Simulation summary

| Crystal | Space group | System | measured | Theory | Remark | Speed of sound (shear waves, polycrystal) [km s⁻¹] | ΘD (elastic) [K] |
|---|---|---|---|---|---|---|---|
| MnFeCoNi5 | Amm2 | - | - | DFT (r2SCAN) | - | 3.166 | 472.9 |
| CsMg3CdSb3 | Pmm2 | - | - | DFT-PBEsol | - | 1.810 | 189.9 |
| GaO | Imm2 | - | - | DFT (r2SCAN) | - | 3.084 | 409.7 |
| Ti2PtSiGe | Immm | - | - | DFT-PBEsol | - | 3.275 | 440.3 |
| Mg2CdZnS4 | Cm | Cm order | - | PET-OMat-S (machine-learned potential) | - | 2.598 | 304.8 |
| Fe6BSi2 | P-62m | - | - | DFT-PBEsol | - | 3.720 | 567.2 |
| GdCu2O4 | I41/a | - | - | DFT-PBEsol | - | 2.698 | 406.7 |
| Hf3W | Immm | on the lattice of Ta3W | - | DFT-PBEsol | - | 2.045 | 265.6 |
| Fe5PtPdNi | Imma | - | - | MACE-MPA-0 (machine-learned potential) | - | 2.397 | 341.3 |
| Ga5PAs2Sb2 | I-4m2 | - | - | DFT (r2SCAN) | - | 2.836 | 321.9 |
| CuAgPO3 | Pc | - | - | DFT (r2SCAN) | - | 1.930 | 260.2 |
| LiYbTe2 | Imma | - | - | DFT-PBEsol | - | 2.019 | 223.4 |
| MgIr2Sn2 | Pmmn | - | - | DFT-PBEsol | - | 2.225 | 279.8 |
| BeAg2SnTe4 | P1 | - | - | MACE-MPA-0 (machine-learned potential) | - | 1.452 | 154.7 |
| BaTiRuO6 | P-31c | - | - | SevenNet-0 (machine-learned potential) | - | 2.248 | 304.3 |
| CeRuSbO | P4/nmm | on the lattice of CeRuAsO | - | DFT-PBEsol | - | 2.568 | 338.3 |
| cassiterite (SnO2) | - | - | transverse speed of sound 3.818 km/s (rutile, 298 K, Hill average from single-crystal constants, ultrasonic pulse), Debye temperature 554.8 K (rutile, 298 K, from elastic constants, Hill average of measured single-crystal constants) | SG4 | - | 3.577 | 516.6 |
| Bi2ScS4Cl | C2/m | - | - | DFT-PBEsol | - | 2.336 | 274.6 |
| Cd2HgZnS4 | Cm | - | - | SevenNet-0 (machine-learned potential) | - | 1.819 | 208.8 |
| CaNbVO6 | P-1 | P-1 order with 67% unlike pairs | - | MACE-MPA-0 (machine-learned potential) | - | 3.462 | 480.8 |
| K2MgI4 | Cmmm | - | - | DFT-PBEsol | - | 1.378 | 128.2 |
| K4AuI2Cl | Imma | - | - | PET-OMAD-S (machine-learned potential) | - | 1.346 | 133.2 |
| Mn2V3Pt2Ni3 | P4/mmm | - | - | DFT-PBEsol | - | 2.918 | 417.9 |
| Sr2AgBi | Pm-3m | - | - | PET-OMat-S (machine-learned potential) | - | 1.498 | 154.9 |
| CdZn3Se3Te | Imm2 | - | - | PET-MAD-S 1.6+D3(BJ) (machine-learned potential) | - | 2.060 | 234.2 |
| Ba2AlO4 | I4/mmm | - | - | hybrid DFT (HSE06) | - | 2.855 | 387.8 |
| InAsO4 | C2221 | - | - | DFT-PBEsol | doubtful: it relaxed to a cell whose proportions differ from the given one's by over 8% | 1.379 | 186.4 |
| MnRhCoSi | F-43m | - | - | DFT (r2SCAN) | - | 3.391 | 490.9 |
| AlNbO4 | P21212 | - | - | DFT-PBEsol | - | 4.558 | 699.3 |
| ZnGa2SeTe3 | C2 | - | - | PET-OMAD-S (machine-learned potential) | - | 1.968 | 213.7 |
| Al4AsSb3 | I-42m | - | - | DFT (r2SCAN) | - | 2.923 | 319.4 |